DFT results

| Crystal | Symmetry | System | Functional | Remark | Midgap formation energy [eV] |
|---|---|---|---|---|---|
| TeSe | P1 | selenium vacancy, Wyckoff site 1a, (x, y, z) = (0.5, 0.23, 0.68), atomic chemical potentials minimizing the defect formation energy | r2SCAN+rVV10 with HSE06 band edges | further charges may be stable | 1.02 |
| LaMg2NbN4 | Pmn21 | La on Mg's site, in the growth that favours it most | r2SCAN with HSE06 band edges | further charges may be stable | 0.15 |
| CaSi(BO3)2 | R-3 | substitutional fluorine impurity at the oxygen site, in the growth environment that most promotes this defect | r2SCAN with HSE06 band edges | - | 1.14 |
| YSi3N5 | P212121 | substitutional sulfur impurity at the nitrogen site, Wyckoff site 4a, (x, y, z) = (0.18, 0.7, 0.7), atomic chemical potentials minimizing the defect formation energy | r2SCAN with HSE06 band edges | - | 2.21 |
| BaZr4(PO4)6 | R-3 | Tm on Ba's site, in the growth that favours it most | r2SCAN with HSE06 band edges | - | 1.63 |
| thortveitite (Sc2Si2O7) | C2/m | substitutional aluminum impurity at the silicon site, in the growth environment that most promotes this defect | r2SCAN with HSE06 band edges | - | 0.20 |
| zinc-blende GeSi | - | substitutional nickel impurity at the silicon site, in the growth environment that most promotes this defect | r2SCAN with HSE06 band edges | further charges may be stable | 2.48 |
| Sr3SbBO3 | P63/mmc | oxygen antisite on the antimony site, in the growth environment that most promotes this defect | r2SCAN with HSE06 band edges | - | 2.69 |